{"compound": "Zr4CuO2", "space_group": "Cmcm", "system": "(131) surface", "method": "DFT (r2SCAN)", "surface energy per unit area [J/m^2]": 1.72}
{"compound": "hexagonal Zr2TiN(10-10) surface", "space_group": "P63/mmc, no. 194", "method": "DFT (r2SCAN)", "surface energy per unit area [J/m^2]": 1.66}
{"compound": "rhombohedral As3Se4(11-23) surface", "space_group": "R-3m, no. 166", "method": "r2SCAN+D4", "surface energy per unit area [J/m^2]": 0.10}
{"compound": "Zr2Cu", "space_group": "C2/m", "system": "(100) surface", "method": "DFT (r2SCAN)", "surface energy per unit area [J/m^2]": 1.90}